Computed values

SrIn3Al (I4mm); r²SCAN; unscreened plasma energy of free electrons: 4.30 eV; least unscreened plasma energy over polarisations: 2.59 eV; lowest plasmon: 11.25 eV; sunlight absorbed by an opaque piece: 37 %; daylight through a 10 nm film: 14 %; width of hyperbolic range: 0.33 eV
Mg2NiPdGe2 (Ibam, No. 72); r²SCAN; electrons per atom (filled shells, Ge 4p): 3.6; band centre from the Fermi level (filled shells, Ge 4p): -3.19 eV